When AuTa$_{3}$O$_{8}$ in #72 is calculated with r2SCAN, the atomic volume is 11 Å3/atom. When Zn$_{2}$SnSb$_{2}$I$_{2}$ in #115 is calculated with HSE06, the calculated min. direct gap is 1.23 eV. We ran PBEsol on ordered Hf$_{0.25}$Ti$_{0.75}$Nb in #115 and found that its atomic volume is 18 Å3/atom. When Rb$_{6}$BaSnNb$_{6}$O$_{21}$ in #146 is calculated with DD-r2SCANH with spin-orbit coupling, the calculated band gap E$_{g}$ is 4.5 eV.